r²SCAN gives La3CoN (Pnma) a site magnetic moment (max.) of 0.99 μB, a saturation magnetic polarisation Js of 0.00 T, a magnitude of the spin polarization at the Fermi level of 0.0 % and an energy by which FM order is favored over the best competing order of -22.8 meV per magnetic atom.
r2SCAN+rVV10 predicts that AgAlSe2 (P-4m2) has a magnetic moment per atom of 0.00 μ_B/atom.
r²SCAN gives Au₃TaTe₄ (No. 215) an optical permittivity ε_opt of 9.66.
r²SCAN gives Rb₂PtTeSe (No. 44) a magnetic moment per atom of 0.00 μ_B/atom.